Simulation summary

1. amorphous SiO2 with 4.1 Si-CH3 groups/nm², O atom (in C5H10O2; bonded to H and C) of reacted tBuCOOH (turned into C6H13O2 (with CH3 from the slab, on Si)), θ = 0.69 nm⁻²: PBEsol ΔSCF on r2SCAN+rVV10 geometries (remark: not checked against measurements; one small patch, and a learned potential made the glass; other products may be lower) core-level O 1s binding-energy shift (relative to O bonded to H and C in gaseous tBuCOOH) -2.00 eV
2. amorphous In-Ga mixed oxide with a molar In-to-Ga ratio of 1:2, O atom (neighbours Ga at 1.94 Å (which has 6 O), Ga at 1.98 Å (5 O), Ga at 2.12 Å (4 O), In at 2.20 Å (6 O); 3.1 Å from the defect) at an O vacancy (charge +1; the missing O was bonded to 2 In and 1 Ga; nearest metals Ga at 1.9 Å, In at 2.7 Å, Ga at 3.0 Å, Ga at 3.2 Å and In at 3.2 Å): LAK on r2SCAN geometries (remark: not checked against measurements; a learned potential made the glass; it may ionize in a larger cell; this form is never the stable one in HSE06) isotropic component of the ¹⁷O hyperfine tensor -63.1 MHz, principal ¹⁷O HFCC (smallest in magnitude) -52.4 MHz, intermediate-magnitude ¹⁷O A-tensor principal component -52.7 MHz, principal ¹⁷O HFCC (largest in magnitude) -84.1 MHz
3. aluminum nitride (AlN), C_{Al}, +1 charge state, 1 × 10²⁰ defects per cm³, excluding scattering by free carriers, isotropic average: PBEsol (partly with r2SCAN force constants) + T-matrix and Boltzmann transport (remark: the same calculation in r2SCAN missed its lab check on dopants that give free carriers; the defect's scattering is probably a little low) phonon thermal conductivity at room temperature with defect-induced force-constant changes but no mass difference 223 W/(m·K)
4. amorphous Al2O3 with 7.2 OH per nm², reaction OH* + tBuCOOH → O2CtBu* + H2O (tBuCOOH = pivalic acid), 1.11 nm² cell: HSE06-D3(BJ)//r2SCAN+rVV10 (remark: not checked against measurements; one patch of a glass that a learned potential made; other bonds change too; the slab has a lower form) reaction energy including product desorption, relative to the separated reactants -0.28 eV, gaseous product desorption energy 1.01 eV
5. OH⁻ + GaF fragmentation channel in DEA to gaseous GaF(OH): CCSD(T)//ωB97X-D3(BJ) (remark: not checked against measurements) 0 K thermochemical threshold energy 0.13 eV
6. gaseous P(OMe)3⁺, doublet, cation of: trimethoxyphosphine: ωB97X-D3(BJ) Hirshfeld atomic charge of P 0.59 e, Hirshfeld charge on each methoxy ligand 0.14 e, Hirshfeld spin population on the P atom 0.59, Hirshfeld spin population on each methoxy ligand 0.14
7. bare TiN(100), surface N atom (bonded to 5 Ti, and to Mo of the adsorbate; level with the adsorbate-free surface's top heavy atom) beside the adsorbed product of the step MoO2Cl2 → MoO2Cl* + Cl*, coverage 0.86 per nm²: PBEsol ΔSCF on r2SCAN+rVV10 geometries (remark: its lab check passed, but had no case like this; the product may have lower forms) nitrogen 1s electron binding energy below the Fermi level after calibration against a single experimental peak 397.72 eV, nitrogen 1s core-electron binding energy shift (ΔCEBE) from the same level in the substrate 0.29 eV
8. the reactant complex of the gas-phase oxidative addition Co(CO)3 + CH3CH2I → Co(C2H5)I(CO)3, doublet: PW6B95-D3(BJ)//ωB97X-D3(BJ) (remark: not checked against measurements) ΔH_298 with respect to the isolated reactants -51.8 kJ/mol